Relaxed structures from a DFT study of interstitial H near the interface of amorphous Al2O3 on monolayer MoS2

They can include metastable forms and reference structures, such as a clean host or a free molecule. Learned potentials proposed many of the starting structures, and made any amorphous part.

A periodic cell (Al60H9Mo16O94S32, charge -1), relaxed in r2SCAN+rVV10:
211
Lattice="12.6898 0 0 0 10.9897 0 0 0 19.6064" pbc="T T T"
S 11.365 4.519 1.425
S 0.257 1.728 1.516
S 9.8 1.749 1.48
S 3.472 1.781 1.522
S 6.63 1.765 1.49
S 1.896 4.518 1.525
S 5.032 4.507 1.52
S 8.207 4.514 1.471
S 0.318 7.239 1.497
S 3.466 7.234 1.52
S 6.63 7.259 1.5
S 9.801 7.262 1.483
S 1.906 9.988 1.525
S 5.06 10.009 1.502
S 8.22 9.997 1.494
S 11.374 9.977 1.502
Mo 0.252 3.597 2.947
Mo 8.216 0.843 3.043
Mo 11.38 0.824 3.048
Mo 6.648 3.595 3.049
Mo 9.805 3.604 3.016
Mo 8.224 6.337 3.04
Mo 11.393 6.323 3.019
Mo 0.284 9.071 3.049
Mo 1.872 0.855 3.053
Mo 5.059 0.853 3.062
Mo 3.459 3.619 3.12
Mo 1.905 6.316 3.113
Mo 5.065 6.34 3.073
Mo 3.493 9.079 3.06
Mo 6.646 9.089 3.061
Mo 9.804 9.084 3.059
S 3.466 1.742 4.617
S 0.285 1.808 4.589
S 6.648 1.768 4.615
S 9.806 1.776 4.58
S 5.088 4.511 4.634
S 8.244 4.508 4.601
S 11.419 4.512 4.558
S 0.271 7.247 4.611
S 9.821 7.24 4.593
S 3.493 7.267 4.64
S 6.659 7.257 4.621
S 1.872 9.992 4.572
S 5.066 10.012 4.622
S 8.228 10.009 4.619
S 11.399 9.997 4.616
S 2.042 4.61 4.86
H 3.01 5.155 5.734
H 2.028 10.64 6.569
H 8.408 6.908 6.768
H 9.065 1.819 7.01
H 3.24 2.317 7.312
O 11.415 3.498 7.335
O 2.272 2.625 7.37
O 2.317 10.891 7.463
O 11.684 6.571 7.71
O 8.559 6.865 7.725
O 10.576 9.137 7.685
O 12.379 0.63 7.84
O 4.747 2.03 7.792
O 9.476 1.593 7.852
O 0.785 8.882 7.87
O 6.676 4.543 8.022
Al 11.254 2.005 8.142
O 3.884 4.772 8.119
Al 12.034 4.877 8.119
O 1.107 5.33 8.07
Al 1.369 1.299 8.23
Al 10.262 7.538 8.202
Al 12.031 9.861 8.226
Al 0.799 7.13 8.303
O 2.766 7.558 8.325
Al 5.283 3.593 8.412
O 4.595 9.881 8.431
Al 2.222 4.038 8.493
Al 2.551 9.362 8.465
Al 7.161 6.058 8.617
O 5.657 7.121 8.584
Al 5.198 0.599 8.691
Al 3.998 6.402 8.77
O 6.868 1.056 9.126
O 0.544 2.763 9.229
Al 8.585 1.387 9.4
Al 5.579 8.718 9.363
O 2.385 1.088 9.673
O 10.891 1.921 9.91
O 11.611 4.819 9.862
O 10.139 7.209 9.913
O 0.278 7.298 10.015
O 12.057 9.891 10.017
O 9.4 0.025 10.182
O 5.307 3.388 10.213
O 2.678 3.744 10.169
O 6.942 9.33 10.246
O 2.203 9.635 10.239
O 7.628 6.176 10.327
O 4.896 0.54 10.504
O 3.752 6.146 10.53
O 8.06 2.554 10.643
Al 1.662 2.376 10.665
Al 11.832 3.25 10.664
Al 11.242 0.277 10.813
Al 11.572 6.388 10.764
Al 6.241 1.909 10.876
O 4.7 8.558 10.879
Al 0.616 8.837 10.914
Al 3.167 0.131 10.952
Al 4.04 4.434 11.123
Al 8.275 10.085 11.106
Al 8.973 7.129 11.332
O 0.161 0.935 11.394
Al 3.466 7.556 11.624
O 0.541 3.243 11.848
Al 6.87 5.589 11.804
Al 5.671 9.929 11.753
O 9.21 8.819 11.868
O 7.091 0.168 12.002
O 10.607 3.509 12.031
Al 8.883 3.112 12.069
O 10.28 6.208 12.115
O 1.808 7.927 12.139
O 2.644 1.651 12.15
O 5.345 4.956 12.331
O 12.617 5.695 12.268
O 12.101 8.409 12.336
O 3.948 10.324 12.415
O 10.675 10.821 12.512
O 5.898 2.272 12.645
O 2.927 4.35 12.641
O 7.747 4.298 12.686
O 7.781 6.78 12.751
Al 0.788 1.538 12.918
Al 10.602 9.105 13.048
Al 1.063 4.424 13.109
Al 10.996 4.916 13.1
Al 0.527 7.158 13.149
O 8.858 1.793 13.209
O 6.257 9.009 13.193
O 4.072 7.13 13.278
Al 7.12 1.239 13.633
Al 3.255 2.697 13.648
Al 10.357 1.045 13.72
Al 6.097 3.805 13.746
O 1.449 0.017 13.778
Al 3.188 10.793 13.867
Al 3.497 5.573 13.99
O 12.038 1.547 14.091
Al 8.163 5.705 14.108
O 1.639 5.858 14.15
O 1.518 2.841 14.154
Al 4.969 8.359 14.175
O 12.235 4.341 14.326
O 9.685 4.768 14.317
O 9.515 8.622 14.486
O 3.801 1.256 14.643
O 4.344 3.887 14.556
O 12.188 7.144 14.69
O 6.913 2.598 14.841
O 6.613 5.241 14.803
Al 7.544 9.13 14.767
O 7.003 10.89 14.814
O 3.721 9.472 14.931
O 11.741 9.745 14.929
Al 0.314 10.919 15.103
O 9.814 0.431 15.228
Al 12.626 2.812 15.397
O 6.091 8.235 15.511
Al 0.099 5.627 15.682
O 3.803 5.996 15.723
O 8.506 6.543 15.731
Al 10.151 7.129 15.797
Al 12.595 8.355 16.018
Al 10.093 9.799 16.043
Al 9.936 4.339 16.053
O 1.222 9.577 16.134
O 10.842 2.813 16.246
O 0.555 1.268 16.261
Al 4.144 1.396 16.39
Al 4.326 4.405 16.437
O 11.046 5.667 16.403
O 8.307 9.608 16.439
O 0.703 4.099 16.515
Al 2.94 9.514 16.51
Al 7.036 2.739 16.609
Al 7.106 5.482 16.589
Al 7.126 0.004 16.663
Al 9.891 1.389 16.703
O 1.034 6.953 16.67
O 3.356 2.91 16.792
O 8.358 4.115 16.792
O 10.951 8.338 16.791
O 5.787 1.287 16.895
O 5.906 4.076 17.043
Al 2.749 6.632 17.019
O 3.061 0.173 17.2
O 8.202 1.432 17.161
Al 5.635 8.068 17.203
O 3.703 8.147 17.34
O 10.616 10.976 17.491
Al 2.014 3.737 17.601
Al 1.419 0.767 17.69
O 6.36 6.627 17.682
O 6.017 9.77 17.714
O 2.988 5.141 17.903
H 11.398 10.822 18.06
H 5.533 10.19 18.435
O 1.556 2.331 18.586
O 0.368 10.718 18.56
H 0.619 10.179 19.314
H 0.98 2.331 19.383

A periodic cell (Al60H9Mo16O94S32, charge -1), relaxed in r2SCAN+rVV10:
211
Lattice="12.6898 0 0 0 10.9897 0 0 0 19.6064" pbc="T T T"
S 6.735 1.751 1.448
S 9.875 1.727 1.511
S 3.514 1.753 1.451
S 1.93 4.49 1.502
S 5.122 4.49 1.489
S 8.296 4.491 1.487
S 11.465 4.49 1.495
S 0.362 7.242 1.496
S 3.552 7.241 1.53
S 9.864 7.247 1.512
S 6.699 7.25 1.545
S 5.13 9.938 1.537
S 8.266 9.959 1.543
S 11.431 9.972 1.542
S 0.329 1.739 1.572
S 1.989 9.957 1.556
Mo 5.12 0.848 2.933
Mo 3.532 3.562 3.038
Mo 6.711 3.561 3.038
Mo 1.966 0.841 3.057
Mo 8.272 0.824 3.057
Mo 11.449 0.815 3.09
Mo 0.352 3.585 3.081
Mo 9.877 3.576 3.053
Mo 1.943 6.31 3.056
Mo 5.122 6.289 3.079
Mo 8.297 6.298 3.064
Mo 11.464 6.322 3.05
Mo 3.588 9.034 3.141
Mo 0.349 9.052 3.072
Mo 9.863 9.059 3.097
Mo 6.677 9.053 3.152
S 0.369 1.744 4.632
S 3.585 1.706 4.575
S 6.66 1.707 4.586
S 9.855 1.75 4.613
S 5.12 4.443 4.609
S 1.956 4.479 4.619
S 8.287 4.46 4.619
S 11.453 4.51 4.603
S 0.361 7.221 4.621
S 3.528 7.175 4.647
S 6.717 7.179 4.65
S 9.881 7.216 4.628
S 1.937 9.979 4.596
S 11.464 9.973 4.643
S 8.295 9.998 4.66
S 5.119 9.778 4.911
H 5.111 8.672 5.79
H 2.02 10.663 6.57
H 8.375 6.938 6.769
H 9.023 1.791 7.001
H 3.205 2.324 7.289
O 11.396 3.507 7.328
O 2.24 2.636 7.36
O 2.291 10.909 7.472
O 11.665 6.574 7.707
O 8.54 6.882 7.723
O 10.555 9.142 7.679
O 12.35 0.639 7.832
O 9.446 1.599 7.845
O 4.728 2.047 7.789
O 0.761 8.892 7.867
O 6.667 4.559 8.018
Al 11.223 2.013 8.135
O 3.882 4.799 8.091
Al 12.021 4.879 8.124
O 1.089 5.341 8.061
Al 1.336 1.316 8.235
Al 10.244 7.544 8.198
Al 12.007 9.872 8.223
Al 0.777 7.139 8.296
O 2.748 7.577 8.318
Al 5.273 3.609 8.399
O 4.586 9.898 8.419
Al 2.235 4.07 8.451
Al 2.52 9.376 8.464
Al 7.145 6.074 8.614
O 5.644 7.143 8.577
Al 5.184 0.617 8.684
Al 3.986 6.423 8.756
O 6.852 1.074 9.128
O 0.5 2.76 9.232
Al 8.574 1.402 9.404
Al 5.56 8.737 9.361
O 2.358 1.108 9.674
O 10.84 1.931 9.899
O 11.591 4.819 9.862
O 10.122 7.215 9.909
O 0.257 7.307 10.009
O 12.034 9.904 10.014
O 2.66 3.772 10.139
O 9.375 0.028 10.181
O 5.288 3.407 10.204
O 2.177 9.653 10.235
O 7.609 6.19 10.325
O 6.92 9.342 10.25
O 4.874 0.557 10.498
O 3.739 6.163 10.517
O 8.04 2.568 10.646
Al 1.649 2.411 10.652
Al 11.812 3.24 10.659
Al 11.204 0.283 10.811
Al 11.552 6.39 10.758
Al 3.145 0.152 10.947
Al 6.221 1.927 10.869
O 4.674 8.578 10.873
Al 0.592 8.847 10.909
Al 4.021 4.452 11.11
Al 8.252 10.094 11.112
Al 8.955 7.138 11.329
O 0.105 0.961 11.395
Al 3.447 7.568 11.618
O 0.527 3.262 11.84
Al 6.85 5.603 11.801
Al 5.648 9.944 11.752
O 9.192 8.826 11.867
O 7.07 0.179 12.005
O 10.59 3.511 12.031
O 2.618 1.669 12.139
Al 8.864 3.124 12.071
O 10.259 6.212 12.109
O 1.788 7.938 12.131
O 5.324 4.97 12.324
O 12.597 5.708 12.264
O 12.082 8.423 12.333
O 3.926 10.344 12.411
O 10.643 10.83 12.513
O 5.875 2.286 12.639
O 2.907 4.364 12.628
O 7.726 4.311 12.684
O 7.762 6.793 12.749
Al 0.763 1.555 12.908
Al 10.582 9.116 13.048
Al 1.043 4.439 13.104
Al 10.976 4.923 13.095
Al 0.507 7.171 13.143
O 8.835 1.806 13.212
O 6.233 9.021 13.191
O 4.051 7.143 13.273
Al 7.096 1.251 13.631
Al 3.234 2.709 13.64
Al 10.336 1.058 13.719
Al 6.076 3.818 13.739
O 1.426 0.033 13.771
Al 3.164 10.806 13.865
Al 3.476 5.585 13.983
O 12.017 1.559 14.091
O 1.498 2.855 14.148
Al 8.142 5.716 14.105
O 1.621 5.871 14.143
Al 4.946 8.371 14.175
O 12.215 4.354 14.322
O 9.664 4.778 14.313
O 4.322 3.901 14.547
O 9.496 8.632 14.486
O 3.778 1.27 14.639
O 12.17 7.159 14.685
O 6.888 2.61 14.837
O 6.59 5.254 14.8
Al 7.521 9.143 14.767
O 6.982 10.903 14.814
O 3.695 9.483 14.927
O 11.722 9.758 14.924
Al 0.291 10.937 15.097
O 9.797 0.444 15.23
Al 12.607 2.825 15.394
O 6.067 8.249 15.511
Al 0.079 5.641 15.676
O 3.778 6.004 15.72
O 8.485 6.554 15.728
Al 10.128 7.144 15.794
Al 9.915 4.352 16.048
Al 12.576 8.37 16.014
Al 10.074 9.812 16.04
O 1.198 9.597 16.139
O 10.823 2.828 16.245
O 0.533 1.281 16.261
Al 4.124 1.411 16.387
Al 4.31 4.416 16.425
O 11.025 5.681 16.397
O 8.288 9.621 16.438
O 0.683 4.115 16.509
Al 2.918 9.528 16.51
Al 7.016 2.751 16.605
Al 7.085 5.495 16.585
Al 7.106 0.017 16.663
Al 9.873 1.403 16.703
O 1.014 6.968 16.665
O 3.336 2.927 16.787
O 8.338 4.127 16.788
O 10.932 8.351 16.788
O 5.767 1.302 16.892
O 5.886 4.088 17.039
Al 2.727 6.644 17.017
O 3.041 0.188 17.196
O 8.183 1.444 17.158
Al 5.614 8.081 17.204
O 3.681 8.159 17.336
O 10.606 0.001 17.487
Al 1.993 3.753 17.596
Al 1.399 0.78 17.689
O 6.338 6.638 17.679
O 5.997 9.782 17.712
O 2.96 5.159 17.911
H 11.37 10.832 18.076
H 5.538 10.185 18.459
O 1.529 2.35 18.578
O 0.37 10.74 18.596
H 0.648 10.211 19.348
H 0.987 2.347 19.396

A periodic cell (Al60H9Mo16O94S32, charge +1), relaxed in r2SCAN+rVV10:
211
Lattice="12.6898 0 0 0 10.9897 0 0 0 19.6064" pbc="T T T"
S 3.534 1.748 1.505
S 6.698 1.744 1.499
S 9.865 1.741 1.509
S 1.929 4.481 1.536
S 5.106 4.484 1.504
S 8.278 4.488 1.497
S 11.46 4.487 1.499
S 0.356 7.238 1.479
S 3.537 7.227 1.494
S 6.695 7.233 1.506
S 9.858 7.245 1.496
S 1.963 9.977 1.514
S 5.12 9.979 1.502
S 8.28 9.982 1.503
S 11.425 9.986 1.514
S 0.324 1.755 1.576
Mo 11.456 6.329 3.039
Mo 0.338 9.066 3.043
Mo 1.947 0.832 3.062
Mo 5.117 0.824 3.058
Mo 8.277 0.823 3.061
Mo 11.441 0.817 3.081
Mo 0.34 3.59 3.1
Mo 3.53 3.571 3.078
Mo 6.696 3.572 3.064
Mo 9.867 3.583 3.059
Mo 1.942 6.33 3.051
Mo 5.113 6.311 3.065
Mo 8.282 6.317 3.056
Mo 3.543 9.053 3.059
Mo 6.703 9.066 3.065
Mo 9.861 9.07 3.071
S 0.35 1.738 4.637
S 3.539 1.728 4.61
S 6.696 1.74 4.623
S 9.856 1.752 4.617
S 1.939 4.516 4.635
S 5.117 4.483 4.63
S 8.282 4.489 4.621
S 11.438 4.528 4.608
S 0.351 7.242 4.603
S 3.529 7.23 4.62
S 6.7 7.231 4.622
S 9.873 7.234 4.61
S 1.931 9.964 4.569
S 5.116 9.984 4.621
S 8.279 9.986 4.63
S 11.455 9.974 4.625
H 2.064 10.606 6.546
H 8.393 6.941 6.774
H 1.327 5.22 6.874
H 9.116 1.937 7.072
H 3.304 2.291 7.251
O 2.323 2.59 7.289
O 11.362 3.519 7.327
O 2.371 10.88 7.426
O 11.72 6.608 7.699
O 8.564 6.874 7.726
O 10.59 9.16 7.657
O 12.406 0.657 7.82
O 4.751 2.018 7.774
O 1.118 5.257 7.835
O 0.791 8.952 7.835
O 9.51 1.624 7.893
O 6.652 4.556 8.01
O 3.831 4.746 8.132
Al 11.914 4.903 8.114
Al 1.421 1.277 8.178
Al 11.298 2.028 8.175
Al 10.252 7.581 8.203
Al 12.03 9.906 8.215
Al 0.777 7.248 8.285
O 2.707 7.523 8.287
Al 5.274 3.587 8.409
Al 2.232 3.887 8.534
Al 2.603 9.371 8.462
O 4.577 9.848 8.452
Al 7.148 6.064 8.619
O 5.627 7.111 8.596
Al 5.185 0.585 8.691
Al 3.968 6.384 8.777
O 6.854 1.044 9.108
O 0.637 2.81 9.114
Al 8.551 1.383 9.392
Al 5.585 8.701 9.398
O 2.405 1.084 9.647
O 11.004 1.952 9.946
O 11.662 4.875 9.853
O 10.159 7.237 9.905
O 0.316 7.301 9.988
O 12.074 9.902 10
O 9.421 0.069 10.187
O 5.28 3.374 10.201
O 2.652 3.729 10.215
O 6.96 9.326 10.249
O 2.226 9.629 10.225
O 7.642 6.193 10.319
O 4.895 0.533 10.502
O 3.712 6.15 10.533
O 8.046 2.563 10.629
Al 1.616 2.326 10.663
Al 11.778 3.341 10.731
Al 11.29 0.291 10.822
Al 11.585 6.463 10.8
Al 6.223 1.909 10.875
O 4.715 8.54 10.919
Al 0.644 8.854 10.91
Al 3.173 0.135 10.96
Al 4.028 4.439 11.136
Al 8.292 10.106 11.104
Al 8.971 7.163 11.336
O 0.262 0.9 11.374
Al 3.472 7.543 11.663
O 0.508 3.237 11.83
Al 6.875 5.613 11.795
Al 5.679 9.928 11.781
O 9.23 8.847 11.871
O 7.093 0.168 12.003
O 10.558 3.573 12.032
O 2.652 1.654 12.149
Al 8.851 3.12 12.069
O 10.278 6.246 12.111
O 1.81 7.942 12.148
O 12.614 5.703 12.247
O 5.353 4.967 12.294
O 12.088 8.381 12.278
O 3.953 10.336 12.433
O 10.718 10.838 12.502
O 5.904 2.275 12.639
O 7.735 4.316 12.693
O 2.909 4.375 12.658
O 7.777 6.801 12.749
Al 0.802 1.522 12.932
Al 1.039 4.423 13.1
Al 10.968 4.965 13.12
Al 0.519 7.162 13.144
Al 10.628 9.122 13.069
O 8.86 1.795 13.199
O 6.248 9.009 13.219
O 4.051 7.119 13.34
Al 7.119 1.242 13.64
Al 3.249 2.699 13.63
Al 10.357 1.049 13.714
Al 6.122 3.817 13.709
O 1.453 0.019 13.805
Al 3.193 10.812 13.889
Al 3.423 5.585 14.04
O 12.037 1.555 14.076
O 1.511 2.85 14.135
Al 8.133 5.747 14.13
O 1.595 5.875 14.148
Al 4.95 8.379 14.202
O 12.213 4.349 14.306
O 9.664 4.824 14.33
O 4.375 3.88 14.502
O 9.503 8.641 14.491
O 3.78 1.286 14.674
O 12.143 7.149 14.659
O 6.923 2.618 14.835
O 6.584 5.257 14.823
Al 7.526 9.135 14.784
O 6.988 10.901 14.822
O 11.752 9.733 14.863
O 3.688 9.48 14.951
Al 0.291 10.938 15.109
O 9.818 0.428 15.22
Al 12.621 2.831 15.39
O 6.065 8.239 15.535
Al 0.093 5.644 15.673
O 8.482 6.583 15.748
O 3.678 5.865 15.835
Al 10.143 7.14 15.79
Al 12.579 8.366 15.987
Al 10.063 9.802 16.043
Al 9.945 4.354 16.053
O 10.838 2.823 16.225
O 1.167 9.633 16.228
O 0.532 1.291 16.257
Al 4.457 4.329 16.275
Al 4.119 1.432 16.429
O 11.044 5.685 16.406
O 0.711 4.116 16.479
Al 2.91 9.523 16.532
O 8.287 9.622 16.453
Al 7.064 2.753 16.605
Al 7.125 5.512 16.621
O 1.006 7.002 16.625
Al 7.105 0.019 16.669
Al 9.89 1.401 16.688
O 3.387 3.007 16.832
O 8.376 4.137 16.8
O 10.946 8.361 16.775
O 5.776 1.317 16.899
O 5.947 4.086 17.07
Al 2.676 6.615 17.135
O 3.04 0.197 17.218
O 8.204 1.439 17.156
Al 5.608 8.078 17.227
O 3.671 8.142 17.349
O 10.624 0.003 17.478
Al 2 3.818 17.627
Al 1.386 0.782 17.688
O 6.352 6.645 17.712
O 5.988 9.79 17.719
H 11.39 10.873 18.072
O 2.656 5.282 18.223
H 5.475 10.232 18.405
O 1.542 2.358 18.561
O 0.364 10.841 18.721
H 0.523 9.924 18.947
H 0.995 2.371 19.37

A periodic cell (Al60H9Mo16O94S32, net moment 1 μB), relaxed in r2SCAN+rVV10:
211
Lattice="12.6898 0 0 0 10.9897 0 0 0 19.6064" pbc="T T T"
S 3.489 1.733 1.511
S 6.648 1.731 1.502
S 9.814 1.732 1.508
S 1.881 4.475 1.529
S 5.058 4.475 1.508
S 8.228 4.48 1.498
S 11.408 4.481 1.497
S 0.306 7.223 1.487
S 3.489 7.212 1.506
S 6.645 7.222 1.514
S 9.808 7.234 1.501
S 1.911 9.959 1.542
S 5.074 9.963 1.511
S 8.226 9.968 1.509
S 11.372 9.971 1.515
S 0.275 1.746 1.571
Mo 11.405 6.317 3.042
Mo 1.895 0.831 3.063
Mo 5.07 0.809 3.061
Mo 8.226 0.815 3.059
Mo 11.386 0.804 3.076
Mo 0.293 3.586 3.09
Mo 3.473 3.563 3.072
Mo 6.648 3.561 3.061
Mo 9.816 3.575 3.054
Mo 1.89 6.312 3.058
Mo 5.066 6.298 3.071
Mo 8.231 6.305 3.058
Mo 0.267 9.042 3.052
Mo 3.507 9.03 3.069
Mo 6.652 9.05 3.073
Mo 9.809 9.059 3.071
S 0.296 1.735 4.625
S 3.49 1.721 4.607
S 6.65 1.731 4.618
S 9.808 1.745 4.607
S 1.891 4.495 4.628
S 5.066 4.468 4.625
S 8.235 4.477 4.616
S 11.389 4.514 4.6
S 0.299 7.22 4.607
S 3.479 7.209 4.626
S 6.654 7.215 4.627
S 9.822 7.223 4.609
S 1.872 9.953 4.564
S 5.071 9.973 4.627
S 8.231 9.977 4.628
S 11.397 9.967 4.623
H 2.025 10.531 6.398
H 8.432 6.889 6.752
H 3.238 0.353 7.021
H 9.011 1.71 6.974
H 3.217 2.362 7.311
O 11.445 3.497 7.326
O 2.4 10.898 7.274
O 2.245 2.641 7.362
O 11.711 6.596 7.692
O 8.578 6.854 7.711
O 10.62 9.144 7.674
O 12.394 0.646 7.821
O 9.444 1.579 7.825
O 4.71 1.96 7.788
O 0.872 8.956 7.877
O 6.675 4.522 8.032
Al 11.195 2.001 8.094
O 3.904 4.753 8.095
Al 12.044 4.893 8.107
O 1.116 5.348 8.064
Al 10.275 7.548 8.188
Al 12.059 9.87 8.235
Al 1.273 1.418 8.271
Al 0.814 7.15 8.286
O 2.786 7.534 8.334
Al 5.287 3.554 8.4
O 4.544 9.88 8.445
Al 2.244 4.078 8.479
Al 2.614 9.307 8.536
Al 7.181 6.043 8.604
O 5.671 7.118 8.575
Al 5.245 0.586 8.739
Al 4.029 6.375 8.762
O 6.889 1.065 9.13
O 0.537 2.795 9.244
Al 8.61 1.4 9.412
Al 5.577 8.697 9.378
O 2.361 1.066 9.616
O 11.608 4.829 9.841
O 10.871 1.929 9.867
O 10.153 7.229 9.899
O 0.284 7.322 9.989
O 12.077 9.909 10.014
O 2.694 3.737 10.148
O 9.403 0.023 10.181
O 5.299 3.341 10.195
O 6.931 9.35 10.232
O 7.646 6.185 10.312
O 2.211 9.648 10.256
O 4.895 0.529 10.511
O 3.77 6.13 10.519
O 8.068 2.562 10.648
Al 11.826 3.255 10.645
Al 1.669 2.387 10.662
Al 11.578 6.396 10.749
Al 11.234 0.281 10.808
Al 6.264 1.906 10.895
O 4.69 8.549 10.887
Al 0.619 8.838 10.925
Al 3.159 0.147 10.958
Al 4.056 4.421 11.118
Al 8.275 10.085 11.109
Al 8.989 7.144 11.327
O 0.154 0.966 11.364
Al 3.48 7.518 11.645
O 0.544 3.257 11.829
Al 6.893 5.597 11.79
Al 5.66 9.938 11.764
O 9.222 8.83 11.87
O 7.087 0.176 11.993
O 10.613 3.509 12.015
O 2.651 1.656 12.106
Al 8.892 3.117 12.075
O 10.287 6.207 12.094
O 1.818 7.911 12.13
O 12.621 5.701 12.244
O 5.373 4.945 12.289
O 12.11 8.418 12.325
O 3.944 10.34 12.421
O 10.684 10.834 12.503
O 5.902 2.27 12.646
O 2.932 4.359 12.636
O 7.756 4.303 12.687
O 7.792 6.786 12.743
Al 0.772 1.549 12.905
Al 1.055 4.428 13.096
Al 10.998 4.922 13.089
Al 0.52 7.157 13.142
Al 10.623 9.126 13.075
O 8.859 1.793 13.205
O 6.248 9.009 13.186
O 4.073 7.107 13.317
Al 7.125 1.238 13.643
Al 3.258 2.692 13.623
Al 10.358 1.049 13.72
Al 6.128 3.81 13.714
O 1.445 0.027 13.75
Al 3.182 10.794 13.881
Al 3.447 5.574 14.025
O 12.036 1.555 14.077
O 1.525 2.84 14.126
Al 8.162 5.718 14.111
O 1.619 5.867 14.136
Al 4.968 8.37 14.182
O 12.235 4.34 14.307
O 9.689 4.781 14.308
O 4.375 3.874 14.507
O 9.499 8.635 14.485
O 3.78 1.27 14.653
O 12.154 7.136 14.667
O 6.926 2.607 14.835
O 6.606 5.246 14.804
Al 7.549 9.126 14.779
O 6.998 10.886 14.812
O 3.713 9.472 14.934
O 11.737 9.737 14.871
Al 0.308 10.918 15.081
O 9.814 0.427 15.224
Al 12.632 2.814 15.391
O 6.085 8.231 15.513
Al 0.099 5.627 15.678
O 8.511 6.553 15.726
O 3.705 5.879 15.807
Al 10.166 7.122 15.783
Al 9.952 4.334 16.041
Al 12.593 8.353 15.995
Al 10.077 9.796 16.043
O 1.207 9.59 16.117
O 0.55 1.264 16.242
O 10.849 2.807 16.232
Al 4.434 4.33 16.3
Al 4.125 1.412 16.411
O 11.052 5.663 16.401
O 8.296 9.611 16.448
O 0.72 4.097 16.485
Al 2.924 9.508 16.514
Al 7.064 2.738 16.604
Al 7.134 5.492 16.599
O 1.015 6.975 16.634
Al 7.113 0.005 16.666
Al 9.898 1.385 16.701
O 3.382 2.976 16.818
O 8.38 4.117 16.783
O 10.953 8.345 16.769
O 5.78 1.301 16.882
O 5.946 4.074 17.051
Al 2.696 6.607 17.114
O 3.043 0.181 17.197
O 8.206 1.426 17.157
Al 5.622 8.065 17.208
O 3.688 8.13 17.328
O 10.626 10.97 17.477
Al 2.009 3.792 17.632
Al 1.397 0.777 17.685
O 6.366 6.63 17.68
O 5.994 9.774 17.706
H 11.395 10.809 18.062
O 2.74 5.244 18.163
H 5.526 10.186 18.443
O 1.546 2.341 18.569
O 0.362 10.729 18.575
H 0.631 10.184 19.319
H 1.006 2.345 19.387
